{"compound": "LaPdMnGe2", "space_group": "#119", "method": "PBEsol", "elastic stiffness constant C13 [GPa]": 84.14, "elastic stiffness constant C33 [GPa]": 156.7, "elastic stiffness constant C44 [GPa]": 59.34, "maximum local spin moment [μ_B]": 3.363, "ν_H": 0.294, "longitudinal wave velocity of the polycrystalline aggregate [km s⁻¹]": 4.702}
{"compound": "CsLaTe2", "space_group": "#166", "method": "optB88-vdW", "elastic stiffness constant C13 [GPa]": 18.96, "elastic stiffness constant C33 [GPa]": 47.03, "elastic stiffness constant C44 [GPa]": 19.16, "ν_H": 0.264, "longitudinal wave velocity of the polycrystalline aggregate [km s⁻¹]": 3.105, "polycrystalline shear wave velocity [km s⁻¹]": 1.760}
{"compound": "CsNaSeF6", "space_group": "#149", "method": "PBEsol", "elastic stiffness constant C13 [GPa]": 13.50, "elastic stiffness constant C33 [GPa]": 26.08, "elastic stiffness constant C44 [GPa]": 9.80, "ν_H": 0.331, "longitudinal wave velocity of the polycrystalline aggregate [km s⁻¹]": 3.080, "polycrystalline shear wave velocity [km s⁻¹]": 1.549}
{"compound": "Ga3Al2P3As2", "space_group": "R3m", "method": "PBEsol", "elastic stiffness constant C13 [GPa]": 39.36, "elastic stiffness constant C33 [GPa]": 158.8, "elastic stiffness constant C44 [GPa]": 40.81, "ν_H": 0.255, "empirical Vickers hardness estimate [GPa]": 6.996, "longitudinal wave velocity of the polycrystalline aggregate [km s⁻¹]": 5.964}
{"compound": "Y2SiSe", "space_group": "#123", "method": "PBEsol", "elastic stiffness constant C13 [GPa]": 20.42, "elastic stiffness constant C33 [GPa]": 204.3, "elastic stiffness constant C44 [GPa]": 34.54, "ν_H": 0.255, "longitudinal wave velocity of the polycrystalline aggregate [km s⁻¹]": 5.291, "polycrystalline shear wave velocity [km s⁻¹]": 3.035}
{"compound": "CsZnP", "space_group": "#187", "method": "HSE06", "elastic stiffness constant C13 [GPa]": 7.83, "elastic stiffness constant C33 [GPa]": 59.65, "elastic stiffness constant C44 [GPa]": 14.54, "ν_H": 0.223, "longitudinal wave velocity of the polycrystalline aggregate [km s⁻¹]": 3.931, "polycrystalline shear wave velocity [km s⁻¹]": 2.348}
{"compound": "CsLiCdS2", "space_group": "#119", "method": "PBEsol", "elastic stiffness constant C13 [GPa]": 15.51, "elastic stiffness constant C33 [GPa]": 41.58, "elastic stiffness constant C44 [GPa]": 13.12, "ν_H": 0.248, "longitudinal wave velocity of the polycrystalline aggregate [km s⁻¹]": 3.439, "polycrystalline shear wave velocity [km s⁻¹]": 1.990}
{"compound": "PbLa2SnO6", "space_group": "#146", "method": "PBEsol", "elastic stiffness constant C13 [GPa]": 75.43, "elastic stiffness constant C33 [GPa]": 79.93, "elastic stiffness constant C44 [GPa]": 39.40, "ν_H": 0.340, "longitudinal wave velocity of the polycrystalline aggregate [km s⁻¹]": 4.432, "polycrystalline shear wave velocity [km s⁻¹]": 2.181}